{"compound": "wurtzite GaN", "space_group": "P63mc", "system": "Pt on Ga's site, charge -1, spin 1, about C3v symmetry, nucleus: Ga with 4 N at 1.90 to 1.96 Å, 3.42 Å from the atom with the most spin, mean of 3 alike", "method": "r²SCAN on HSE06 geometries", "remark": "the isotropic part lacks core polarization; in a test radical the isotropic part was over 25% off the all-electron value", "Fermi contact term for ⁶⁹Ga [MHz]": -18.1, "Ga-69 dipolar hyperfine constant A_dip (A∥ = A_iso + 2A_dip) [MHz]": 0.66}